Computed values

| Formula | Symmetry | System | Method | Remark | Phonon-limited resistivity at 300 K [μΩ cm] | measured |
|---|---|---|---|---|---|---|
| WPd4 | #87 | cell parameters taken from WNi4 | PBEsol | - | 9 | - |
| MgTiPtCu | #216 | cell parameters taken from MgTiPtPd | PBEsol | - | 47 | - |
| rock-salt niobium monocarbide | - | ε_biax = +1% in the (110) plane | PBEsol | - | 20 | unstrained NbC (Fm-3m): resistivity 51.1 μΩ cm (298 K) |
| Ta2MoCB2 | #6 | - | r2SCAN | - | 46 | - |
| WRu4Al3 | #123 | - | r2SCAN | - | 9 | - |
| Ni2PdSi2 | #127 | - | PBEsol | - | 20 | - |
| Hf2NbMo3 | R-3m | - | PBEsol | - | 14 | - |
| SrCu2Ga3 | #191 | - | PBEsol | - | 12 | - |
| CaLaPt4 | #216 | - | r2SCAN | - | 33 | - |
| BaCuGaSn2 | #107 | - | r2SCAN | - | 17 | - |
| Hf3ZrIn2C2 | P3m1 | - | r2SCAN | - | 13 | - |
| face-centered tetragonal indium | - | under uniaxial strain of -0.8% in the [110] direction | r2SCAN | - | 11 | unstrained In (I4/mmm): resistivity 8.8 μΩ cm (293 K) |
| Ag | Fm-3m | +0.8% uniaxial strain along [111] | PBEsol | - | 2 | unstrained Ag (Fm-3m): resistivity 1.63 μΩ cm (293 K) |
| Sc2TiN | #71 | cell parameters taken from Sc2ZrN | PBEsol | - | 58 | - |
| AlSc2In | #47 | - | PBEsol | doubtful | 28 | - |
| CoGa2 | #123 | +2% equibiaxial strain in (110), other strain components zero | PBEsol | - | 11 | - |
| CaLaSi2 | #63 | - | r2SCAN | - | 49 | - |
| Cd5Cu | Pmmm | on the lattice of Ag5Cu | r2SCAN | - | 4 | - |
| W2Rh2CuAl3 | P4mm | on the lattice of W2Ag2CuAl3 | PBEsol | - | 58 | - |
| V4CN3 | #25 | - | PBEsol | - | 27 | - |
| L12 Pt3In | - | - | PBEsol | - | 20 | - |
| Nb2MoCu | #123 | - | r2SCAN | - | 26 | - |
| Ta2NbSb | #40 | - | PBEsol | - | 57 | - |
| Ti2NbCu6 | #191 | - | PBEsol | - | 19 | - |